DFT results

Within DFT-HSE06, Ba(ClO4)2 (Fddd) is found to have a computed direct gap Eg^dir of 8.01 eV and a computed band gap with SOC of 8.02 eV.
Within DFT-r2SCAN, orthorhombic Bi2CuMnS5 (Cmc21) is found to have an occupied Mn 3d band center relative to the Fermi level of -3.33 eV, a per-atom electron population of the occupied S(3p) states of 4.8 and an occupied S 3p band center relative to the Fermi level of -3.20 eV.
rhombohedral Ba6NiPd2Au (R3) was studied in DFT-r2SCAN, where its partial DOS of Ba 5d states at EF per eV and Ba atom equals 0.67, its partial DOS of Ni 3d states at EF per eV and Ni atom equals 0.17, its partial DOS of Pd 4d states at EF per eV and Pd atom equals 0.061 and its partial DOS of Au 5d states at EF per eV and Au atom equals 0.023.
orthorhombic AgAlF5 (Immm) was studied in DFT-r2SCAN, where its average Bader charge of Ag equals 1.38 e, its average Bader charge of Al equals 2.65 e and its average Bader charge of F equals -0.81 e.
Within r2SCAN+U+rVV10, trigonal FeIrBr6 (P-31c) is found to have a Curie–Weiss temperature of -46 K.
Within DFT-r2SCAN, Sr2Cu4GeSb3 (P-4m2) is found to have an imaginary dielectric function ε2 (interband only) at 3 eV of 16 and an imaginary dielectric function ε2 (interband only) at 5 eV of 7.3.
In experiments on CdSe (P63mc), the pressure slope of the gap is 50 meV/GPa and the bulk modulus is 53 GPa. tetragonal CdSe (P42/mnm) was studied in r2SCAN+rVV10, where its rate of change of the band gap with pressure equals 32.9 meV/GPa, its computed dE_g/d ln V equals -1.55 eV, its computed change in the smallest direct energy gap per unit volumetric strain equals -1.55 eV and its incompressibility K equals 47.0 GPa.
Within DFT-r2SCAN, Ni2InAl (P63/mmc) is found to have a product of resistivity and electron mean free path along the least favourable axis of 11.5 ×10⁻¹⁶ Ω m².
Within DFT-r2SCAN, ScMnNiSi2 (I-4m2) is found to have a mean Sc Bader volume of 11.2 Å³, a mean Mn Bader volume of 12.3 Å³, a mean Ni Bader volume of 14.2 Å³ and a mean Si Bader volume of 17.6 Å³.
monoclinic Ca2ZnSbAs (P21/m) was studied in r2SCAN+rVV10, where its mean Ca Bader volume equals 15.4 Å³, its mean Zn Bader volume equals 20.9 Å³, its mean Sb Bader volume equals 47.7 Å³ and its mean As Bader volume equals 36.7 Å³.
Ag15InSn4 (P4/mmm) was studied in DFT-r2SCAN, where its partial DOS of Ag 4d states at EF per eV and Ag atom equals 0.054, its partial DOS of In 5s states at EF per eV and In atom equals 0.12, its partial DOS of In 5p states at EF per eV and In atom equals 0.55, its partial DOS of Sn 5s states at EF per eV and Sn atom equals 0.095 and its partial DOS of Sn 5p states at EF per eV and Sn atom equals 0.64.
W2MoTe2Se4 (P-6m2) was studied in DFT-HSE06, where its computed direct gap Eg^dir equals 1.25 eV, its computed band gap with SOC equals 1.06 eV and its computed minimum direct band gap with spin-orbit coupling equals 1.06 eV.
Within DFT-r2SCAN, hexagonal Hf6AuSb2 (P-62m) is found to have a modulus of elasticity in shear of 64.1 GPa, a Young's modulus E of 166 GPa, a Poisson's ratio σ of 0.29, a theoretical density of 13 g/cc, an incompressibility K of 132 GPa and a universal anisotropic index of 0.30.
V2H (C2/m) was studied in DFT-r2SCAN, where its average Bader charge of V equals 0.36 e and its average Bader charge of H equals -0.71 e.
rhombohedral Sc4Pd2AgGa (R-3m) was studied in DFT-r2SCAN, where its principal EFG component Vzz at the Ga site equals -0.65 ×10²¹ V/m², its Ga quadrupolar asymmetry parameter ηQ equals 0.00, its Ga quadrupolar coupling constant CQ (absolute value) equals 2.68 MHz and its highest Ga NQR frequency equals 1.34 MHz.
monoclinic Zn3Ga2(SeO3)6 (P21/c) was studied in DFT-r2SCAN, where its per-atom electron population of the occupied Zn(3d) states equals 9.9, its Zn 3d-band center vs. VBM (occupied states) equals -4.50 eV, its per-atom electron population of the occupied Ga(4s) states equals 0.5, its Ga 4s-band center vs. VBM (occupied states) equals -6.81 eV, its per-atom electron population of the occupied Ga(4p) states equals 0.8 and its Ga 4p-band center vs. VBM (occupied states) equals -4.74 eV.